Calculated properties

r²SCAN+rVV10 gives Rb2Sc2US6 (C2/m, No. 12) a total magnetic moment per atom of 0.00 μ_B/atom.